DFT results

compound; symmetry; system; functional; shortest Cl–Sb separation, defect charge +1 [Å]; Cl off-site displacement, q = +1 [Å]
rhombohedral Sb2Te3; R-3m; Cl on Te's site, on the 3a site with 6 Sb neighbours at a mean 3.17 Å; DD-RSH-CAM; 3.19; 0.02